Calculated properties

Task: estimate the rev-vdW-DF2 result for Rh1 Ta1 Ti2 in P4/mmm, No. 123.
Answer: calculated band gap 0.00 eV

Task: estimate the LDA result for Ga1 In3 O8 Zn2 in R-3m, No. 166.
Answer: calculated band gap 1.40 eV

Q: What does HSE06 give for VPb2Br6 in C2/m (remark: doubtful: the step to a band edge, which was taken from another method's bands, may not hold here)?
A: The calculated band gap is 2.88 eV.

Q: What does MS1 give for Ge1 Pd1 Ru1 in P6_3/mmc, No. 194?
A: The calculated band gap is 0.00 eV.